{"formula": "MnFeCo3Ni3", "sg": "Cmmm", "xc": "DFT (PBEsol)", "energy per atom referenced to the C2/m atomic arrangement [meV per atom]": 1.541, "VRH Poisson's ratio": 0.260, "speed of sound (longitudinal, polycrystalline) [km/s]": 6.035, "transverse acoustic velocity v_T in polycrystalline form [km/s]": 3.438, "Debye temperature from elastic constants [K]": 518.3}
{"formula": "Si5Se6", "sg": "C2/m", "xc": "r2SCAN-L", "average DOS within approximately ±0.4 eV of the Fermi level [states/eV per atom]": 0.347}
{"formula": "WMo2S6", "case": "sheet", "xc": "WC", "VBM depth below vacuum [eV]": 5.92}
{"formula": "BeZn2Se2Te", "sg": "P3m1", "xc": "DFT (PBEsol)", "directionally averaged hole effective mass (harmonic mean) [m₀]": 0.294}
{"formula": "In2ZrSe3", "sg": "P21/m", "case": "-1.2% isotropic strain within the (010) plane", "xc": "r2SCAN+rVV10", "cell volume per atom [A^3/atom]": 26.6}
{"formula": "Ca2FeRu3Si2P2", "sg": "Iba2", "xc": "mBEEF", "average DOS within approximately ±0.4 eV of the Fermi level [states/eV per atom]": 0.490}
{"formula": "Li2CdGeSe3Te", "sg": "Cm", "xc": "evGW0@PBEsol", "calculated bandgap [eV]": 2.19}
{"formula": "Sb2STe2", "sg": "P2/m", "xc": "HSE06+D3", "calculated lowest direct bandgap [eV]": 0.635, "optical transition energy (median) [eV]": 2.305}
{"formula": "Nb2AlMo", "sg": "Fm-3m", "xc": "DFT (PBEsol)", "average DOS within approximately ±0.2 eV of the Fermi level [states/eV per atom]": 1.070, "average Fermi velocity [10⁵ m/s]": 3.085, "elastic modulus C11 [GPa]": 181.5, "elastic modulus C12 [GPa]": 195.9, "elastic modulus C44 [GPa]": 69.46}
{"formula": "KNaPH", "sg": "P3m1", "xc": "DFT (PBEsol)", "bulk modulus B [GPa]": 19}
{"formula": "Ti3Pt4Bi4", "sg": "I-42m", "case": "(100) biaxial strain, ε_∥ = +2%, ε_⊥ = 0", "xc": "HSE06 hybrid DFT", "calculated lowest direct bandgap [eV]": 1.369, "strain energy per atom [meV per atom]": 13.29, "average in-plane stress (tensile positive) [GPa]": 4.730}
{"formula": "K2TaRuO6", "sg": "Fm-3m", "xc": "r2SCAN meta-GGA", "remark": "not the ground state", "elastic modulus C44 [GPa]": 100.2, "largest on-site spin moment [Bohr magnetons]": 1.858, "VRH Poisson's ratio": 0.239, "speed of sound (longitudinal, polycrystalline) [km/s]": 7.651, "transverse acoustic velocity v_T in polycrystalline form [km/s]": 4.482, "Debye temperature from elastic constants [K]": 641.4}
{"formula": "Mg2Fe3Ga", "sg": "R-3m", "xc": "DFT (PBEsol)", "total magnetic moment per atom [μB/atom]": 0.99}
{"formula": "RbCoO2", "sg": "P63/mmc", "xc": "AM05", "bulk modulus B [GPa]": 138}
{"formula": "Co2Se", "sg": "Cmcm", "xc": "r2SCAN+rVV10", "average DOS within approximately ±0.2 eV of the Fermi level [states/eV per atom]": 0.848, "spin polarization P close to the Fermi level [%]": -34.81, "largest on-site spin moment [Bohr magnetons]": 1.716}
{"formula": "IrCu4", "sg": "Immm", "case": "lattice fixed to that of IrNi4", "xc": "DFT (PBEsol)", "average DOS within approximately ±0.2 eV of the Fermi level [states/eV per atom]": 0.673}
{"formula": "CS2", "sg": "P42/mnm", "xc": "vdW-DF-cx", "remark": "doubtful", "electron effective mass [m₀]": 1.61}
{"formula": "Sc2GeSe4", "sg": "Fd-3m", "xc": "GAM", "formation energy from the elements [eV atom⁻¹]": -0.91}
{"formula": "Mg4Ag3Ge", "sg": "R-3m", "xc": "PET-MAD-S 1.6 (machine-learned potential)", "formation energy from the elements [eV atom⁻¹]": -0.19}
{"formula": "Fe7Ni2", "sg": "P-3m1", "xc": "SevenNet-l3i5 (machine-learned potential)", "formation energy from the elements [eV atom⁻¹]": -0.05}
{"formula": "ScGeIO6", "sg": "P312", "xc": "DFT (PBEsol)", "remark": "doubtful: the cell's symmetry or starting geometry may have kept it from a lower structure", "extinction coefficient at 193 nm": 1.067, "strong-absorption edge at α = 10 × 10⁴ cm⁻¹ [eV]": 1.800}
{"formula": "CdTiN2", "sg": "Pna21", "xc": "DFT (PBEsol)", "formation energy from the elements [eV atom⁻¹]": -0.77}
{"formula": "Cu2ZnSi2", "sg": "C2/m", "case": "+2% isotropic strain within the (001) plane", "xc": "HSE06 hybrid DFT", "cell volume per atom [A^3/atom]": 15.3}
{"formula": "Ce2CuRh5B2", "sg": "I4/mmm", "xc": "r2SCAN meta-GGA", "remark": "doubtful: it includes the strain energy of another functional's geometry", "formation energy from the elements [eV atom⁻¹]": -0.62}
{"formula": "Li2HgGeS2Se2", "sg": "Fmm2", "xc": "BEEF-vdW", "electron effective mass [m₀]": 0.18}
{"formula": "Hf2TiO", "sg": "Cc", "xc": "r2SCAN meta-GGA", "bulk modulus B [GPa]": 157}
{"formula": "Ba2Zr2N5", "sg": "P4/mmm", "case": "on the lattice of Ba2Zr2O5", "xc": "TASK", "average DOS within approximately ±0.2 eV of the Fermi level [states/eV per atom]": 0.784}
{"formula": "Hg3Zn4S3Te4", "sg": "R3m", "xc": "PET-OMat-S (machine-learned potential)", "lowest zone-center optical phonon frequency (negative if imaginary) [cm^-1]": 17.00}
{"formula": "MgCdZnSe3", "sg": "P63mc", "case": "at 3 GPa", "xc": "r2SCAN meta-GGA", "cell volume per atom [A^3/atom]": 24.7}
{"formula": "CuOF", "sg": "C2/m", "xc": "DFT (PBEsol)", "average DOS within approximately ±0.2 eV of the Fermi level [states/eV per atom]": 0.440, "spin polarization P close to the Fermi level [%]": -10.01, "largest on-site spin moment [Bohr magnetons]": 0.354}
{"formula": "ZrIrGa5", "sg": "P4/mmm", "xc": "mBEEF", "calculated bandgap [eV]": 0.00}
{"formula": "C18H18Cl2N2O2", "sg": "P-1", "case": "-2% isotropic strain within the (010) plane", "xc": "r2SCAN+rVV10", "electron effective mass [m₀]": 3.25}